silicon, complex of the H interstitial and substitutional Bi (H_i–Bi_Si), charge 0, C3v symmetry, atom: the defect's H, with 1 Si as neighbours by r²SCAN → largest principal self-force constant with all other atoms frozen 12.1 eV/Å², intermediate principal value of the onsite force-constant tensor Φii (all other atoms clamped) 2.34 eV/Å², on-site IFC (softest axis, other atoms fixed) 2.32 eV/Å², harmonic zero-point energy difference (H minus D) 61 meV